First-principles data

According to DFT-PBEsol, monoclinic La3Fe2Ge4 [C2/m] has a lattice constant a of 11.23 Å, a lattice constant b of 4.226 Å, a lattice constant c of 8.157 Å, a density of 7.348 g/cm³, a mean distance to the nearest neighbour of 2.587 Å and a β of the conventional cell of 107.1 °.